At the DFT-PBE level, CuPd2Li (Fm-3m) (constrained to the LiPd2Ge lattice) (remark: doubtful: differences from other cells or methods may come from unequal k-meshes, smearings or other settings) shows a lowest optical phonon frequency at Γ (imaginary shown as negative) of 125.5 cm⁻¹.

At the LAK level, ordered Zr0.25Ti0.75Si0.5Ge0.5 (Pm) (under 16 GPa pressure) shows a N(E) within ~0.2 eV of E_F of 0.316 states/eV per atom.